Simulation summary

[rev-vdW-DF2//r2SCAN+rVV10] amorphous HfO2 with 6.7 F per nm², MoO2Cl2 adsorbed, 1.19 nm² cell (remark: not checked against measurements; includes a rearrangement of the surface; one patch of a glass that a learned potential made; the slab has a lower form): non-dissociative adsorption energy (negative if bound) = -1.14 eV
[r2SCAN+rVV10] bare TiN(100), reaction [C7H6O]* + Mo(CO)6 → [C7H6O]Mo(CO)5* + CO at a full inhibitor layer of benzaldehyde (bound by benzaldehyde → benzaldehyde*; 2.2 per nm²), 1.78 nm² cell (remark: not checked against measurements; other bonds change too): energy of the adsorbed products relative to the separated reactants = 0.25 eV, reaction energy including product desorption, relative to the separated reactants = 0.53 eV
[rev-vdW-DF2//r2SCAN+rVV10] bare W(110), reaction [C8H17S]* + HfCl4 → Cl* + [C8H17S]HfCl3 at a full inhibitor layer of 1-octanethiol (bound by OctSH → C8H17S* + ½ H2; 6.1 per nm²), 1.48 nm² cell (remark: not checked against measurements; the top may be a constrained point on the way into the layer): ΔE‡ relative to the separated reactants = 5.30 eV
[transition-state theory on rev-vdW-DF2//r2SCAN+rVV10] amorphous SiO2 with 4.1 OH per nm², reaction O-H* + Cu(dmap)2 → O-Cu(dmap)* + Hdmap (Cu(dmap)2 = bis(1-dimethylamino-2-propoxo)copper), 1.45 nm² cell, gas at 10 Pa (remark: this method missed its lab check on sticking probabilities; no saddle was found; one patch of a glass that a learned potential made; the slab has a lower form): log10 of the probability of reaction per gas-surface collision at 250 °C = 0.0
[optB88-vdW//r2SCAN+rVV10] bare Ru(0001), bis(ethylcyclopentadienyl)ruthenium adsorbed on a full inhibitor layer of hexanethiol (bound by HexSH → C6H13S* + ½ H2; 5.7 per nm²), less one molecule per cell,, 1.57 nm² cell (remark: not checked against measurements): non-dissociative adsorption energy (negative if bound) = -0.86 eV
[r2SCAN+rVV10] Cu (100), bare, reaction [C4H9S]* + HfCl4 → Cl* + [C4H9S]HfCl3 at a full inhibitor layer of butanethiol (bound by BuSH → C4H9S* + ½ H2; 5.9 per nm²), less one molecule per cell,, A = 1.01 nm² per cell (remark: not checked against measurements; the reference layer relaxed to a lower form): energy of the adsorbed products relative to the separated reactants = -0.22 eV, reaction energy including product desorption, relative to the separated reactants = 0.72 eV